Computed values

Formula & Space group & Method & Lowest ω$_{opt}$(Γ) (< 0 if imaginary) [cm-1] \\
\hline
In3GaAl2As6 & P3m1 & r2SCAN meta-GGA & 31.95 \\